GGA-PBEsol run on AlMoSiN [P63mc] finished: bulk resistivity at room temperature = 33.0 uOhm cm
r²SCAN run on Ta2V2CN3 [Pm] finished: bulk resistivity at room temperature = 36.5 uOhm cm
r²SCAN run on Mg3VRh4 [R-3m] finished: bulk resistivity at room temperature = 17.6 uOhm cm
r²SCAN run on WAl5 [P6322] finished: bulk resistivity at room temperature = 10.9 uOhm cm